Simulation summary

r²SCAN on HSE06 geometries run on m-hafnia, barium-on-hafnium substitution paired with a titanium-on-hafnium substitution, charge -3, spin 1/2, about C1 symmetry finished: integrated spin density summed over all Ba sites = 0.00 electrons, integrated spin density summed over all Hf sites = 0.03 electrons, integrated spin density summed over all O sites = 0.09 electrons, integrated spin density summed over all Ti sites = 0.88 electrons